First-principles data

With HSE06, we obtain for hexagonal RbTlS$_2$ in P$\bar{6}$m2 a V/N of 33.1 Å³/atom.
Calculations on rhombohedral TlInS$_2$ in R3m with LDA yield a CBM effective mass of 0.24 m_0.
Calculations on SiSn in P63mc (-1% biaxial strain in the (0001) plane) with PBEsol yield a V/N of 26.5 Å³/atom.
With SOGGA11, we obtain for trigonal Cu$_2$ZrBi$_2$ in P$\bar{3}$m1 (remark: doubtful: it relaxed to a cell whose proportions differ from the given one's by over 8%) a second-order elastic constant C$_{33}$ of 65.77 GPa, a second-order elastic constant C$_{44}$ of 21.79 GPa, a Poisson's ratio (Voigt–Reuss–Hill average) of 0.371, a polycrystalline P-wave velocity of 3.182 km/s, a v$_t$ (polycrystal) of 1.440 km/s and a Θ$_D$ (elastic) of 170.3 K.
Calculations on CdSiF6 in R-3 (+2% biaxial strain in the (10-10) plane) with DD-PBE0 yield a computed minimum direct band gap of 11.58 eV.
With WC, we obtain for V3W5 in P4/mmm a N(E) within ~0.2 eV of E$_F$ of 0.527 states/eV per atom.
With optB88-vdW, we obtain for HgCd3O4 in Pmmm a V/N of 13.8 Å³/atom.
With LDA, we obtain for trigonal Pt$_4$ZrS$_5$Se$_5$ in P3m1 (remark: doubtful: the gap is so narrow that the bands may be crossed or inverted) a computed energy band gap of 0.06 eV.
Calculations on trigonal ScInAl$_2$O$_6$ in P$\bar{3}$m1 (pressurized to 4 GPa) with DD-RSH-CAM yield a computed minimum direct band gap of 6.441 eV.
Calculations on Ag2BaSrSb2 in P-4m2 with AFQMC yield a cohesive energy of the solid of 3.035 eV/atom.
Calculations on tetragonal Al$_3$AsSb$_2$ in I$\bar{4}$m2 (under uniaxial strain of -3% in the [001] direction) with PBEsol yield a strain energy E$_s$ of 4.180 meV per atom and a uniaxial tensile stress (negative in compression) of -1.569 GPa.
With r2SCAN, we obtain for Ga2BP3 in P3m1 (+2.4% uniaxial strain along [0001]) a length of lattice vector a of 3.632 angstrom, a c-axis length of 9.247 angstrom, a density ρ of 3.823 g/cc, an average nearest-neighbor distance ⟨d$_{NN}$⟩ of 2.174 angstrom, a shortest center-to-vertex distance in the P coordination polyhedron of 1.985 angstrom and a longest P–neighbour distance in the first coordination sphere of 2.392 angstrom.